Calculated properties

- Co(CO)<sub>3</sub>(NO) adsorbate on the CoAl(110) slab with mixed Al–Co termination and a pre-existing adlayer of 4.4 CO units per nm², in-plane cell area 0.91 nm²: rev-vdW-DF2 d<sub>min</sub>(Co_ads-Co_surf) 2.56 Å, shortest Co–Al bond length between adsorbate and surface 2.90 Å, shortest C–Co bond length between adsorbate and surface 1.80 Å, shortest C–Al bond length between adsorbate and surface 2.31 Å, shortest O–Al bond length between adsorbate and surface 1.98 Å, shortest N–Co bond length between adsorbate and surface 1.75 Å